Compound & Space group & Case & Theory & Remark & Result \\
\hline
hafnon (hafnium orthosilicate) & - & point defect P$_{Si}$, charge -1, atom: Si with 4 O at 1.67 to 1.71 Å and 1 P at 2.31 Å, 2.3 Å from the defect & r2SCAN ΔSCF & such values missed their lab check; the frozen core may make Si's shifts 10 to 20% too large & core-level Si 2p binding-energy shift (relative to the perfect crystal) -0.61 eV; initial-state part of the Si 2p shift (relative to the perfect crystal) -0.28 eV; final-state (screening) part of the Si 2p shift (relative to the perfect crystal) -0.33 eV \\
SiO2 on Si(001) (model 3) & - & Si atom (bonded to 3 O at 1.63 to 1.64 Å and 1 Si at 2.32 Å; bonded to the added O; 0.3 Å into the Si from the interface) at a regular Si-Si bond with added O (charge 0; 1.5 Å into the Si from the interface) in a stack & HSE06 ΔSCF & atoms' shifts narrowly missed their lab check; one small model of the interface; the frozen core made Si's shifts 12% too large in test molecules & core-level Si 2p binding-energy shift (relative to the same atom without the defect) 0.98 eV \\
4H-SiC & P63mc & Mg on Si's site next to Si on C's site, 4H polytype, charge 0, on the Si site with 4 C at 1.88 to 1.89 Å and the C site with 4 Si at 1.89 Å, atom: Si with 3 Si at 2.20 Å and 1 Mg at 2.44 Å, part of the defect & HSE06 ΔSCF on r2SCAN geometries & such values missed their lab check; the frozen core may make Si's shifts 10 to 20% too large & core-level Si 2p binding-energy shift (relative to the mean over Si's sites in the perfect crystal) -1.50 eV \\
SiO$_{2}$/4H-SiC(11$\bar{2}$0) structure after nitridation & - & Si atom (bonded to 1 N at 1.75 Å and 3 C at 1.85 to 1.96 Å; 3.0 Å from the defect's centre; 2.2 Å into the 4H-SiC from the interface) at interstitial H (charge +1; 4.8 Å into the 4H-SiC from the interface) in a stack & r2SCAN ΔSCF on HSE06 geometries & atoms' shifts narrowly missed their lab check; one small model of the interface; the frozen core made Si's shifts 12% too large in test molecules & core-level Si 2p binding-energy shift (relative to the same atom without the defect) 1.11 eV \\